SrNiAuGa2 in P4/nmm was studied in r²SCAN, where its minimum nickel–gallium bond distance d$_{min}$ equals 2.39 Å, its minimum gold–gallium bond distance d$_{min}$ equals 2.64 Å and its minimum strontium–nickel bond distance d$_{min}$ equals 3.27 Å.
RbCmS2 in P63/mmc was studied in r2SCAN+rVV10, where its Cm–S nearest-neighbor distance equals 2.82 Å and its minimum rubidium–sulfur bond distance d$_{min}$ equals 3.32 Å.
Rb2PbPuSe4 in P2/m was studied in r2SCAN+rVV10, where its minimum plutonium–selenium bond distance d$_{min}$ equals 2.81 Å, its minimum lead–selenium bond distance d$_{min}$ equals 3.05 Å and its minimum rubidium–selenium bond distance d$_{min}$ equals 3.35 Å.
Mo1 Pd1 Rh6 in P4/mmm was studied in r²SCAN, where its minimum molybdenum–rhodium bond distance d$_{min}$ equals 2.67 Å, its Rh–Rh nearest-neighbor distance equals 2.67 Å and its minimum rhodium–palladium bond distance d$_{min}$ equals 2.71 Å.
Within r²SCAN, Ir3 Rh1 Sc4 in I4/mmm is found to have a minimum scandium–iridium bond distance d$_{min}$ of 2.78 Å and a minimum scandium–rhodium bond distance d$_{min}$ of 2.78 Å.
Mg9 Pd2 Y1 in I4$_1$/amd was studied in r²SCAN, where its minimum magnesium–palladium bond distance d$_{min}$ equals 2.77 Å, its Mg–Mg nearest-neighbor distance equals 2.84 Å and its minimum yttrium–magnesium bond distance d$_{min}$ equals 3.56 Å.
Within r2SCAN+rVV10, Br4 Cs1 Mg1 Tl1 in P2$_1$/m is found to have a minimum magnesium–bromine bond distance d$_{min}$ of 2.46 Å, a minimum thallium–bromine bond distance d$_{min}$ of 3.29 Å and a minimum cesium–bromine bond distance d$_{min}$ of 3.51 Å.
Within r²SCAN, In3 Sr1 Y5 in P6$_3$/mcm is found to have a minimum yttrium–indium bond distance d$_{min}$ of 3.08 Å, a Sr–Sr nearest-neighbor distance of 3.45 Å and an Y–Y nearest-neighbor distance of 3.45 Å.
Within r2SCAN+rVV10, I4 Sc1 in P$\bar{1}$ is found to have a minimum scandium–iodine bond distance d$_{min}$ of 2.77 Å and an I–I nearest-neighbor distance of 2.87 Å.
V2IrGe in P21/m was studied in r²SCAN, where its minimum vanadium–germanium bond distance d$_{min}$ equals 2.56 Å and its minimum vanadium–iridium bond distance d$_{min}$ equals 2.57 Å.
Within r²SCAN, Ca2 Ni6 P3 in P$\bar{6}$2m is found to have a minimum nickel–phosphorus bond distance d$_{min}$ of 2.22 Å and a minimum calcium–nickel bond distance d$_{min}$ of 2.81 Å.
Within r2SCAN+rVV10, Rb4NaCuO2Se in P4/mmm is found to have a minimum copper–oxygen bond distance d$_{min}$ of 1.79 Å, a minimum sodium–oxygen bond distance d$_{min}$ of 2.21 Å, a minimum rubidium–oxygen bond distance d$_{min}$ of 2.84 Å and a minimum rubidium–selenium bond distance d$_{min}$ of 3.49 Å.
Within r2SCAN+rVV10, Ga2 Hg1 I2 in R$\bar{3}$m is found to have a minimum mercury–gallium bond distance d$_{min}$ of 2.95 Å and a minimum gallium–iodine bond distance d$_{min}$ of 3.01 Å.
Ba2 Se4 Si1 in Ama2 was studied in r2SCAN+rVV10, where its minimum silicon–selenium bond distance d$_{min}$ equals 2.28 Å and its minimum barium–selenium bond distance d$_{min}$ equals 3.11 Å.
Within r²SCAN, B2 Co2 Y1 in P$\bar{1}$ is found to have a B–B nearest-neighbor distance of 1.73 Å, a minimum cobalt–boron bond distance d$_{min}$ of 1.91 Å and a minimum yttrium–boron bond distance d$_{min}$ of 2.73 Å.
Al1 V3 in P4/mmm was studied in r²SCAN, where its minimum vanadium–aluminum bond distance d$_{min}$ equals 2.64 Å and its V–V nearest-neighbor distance equals 2.64 Å.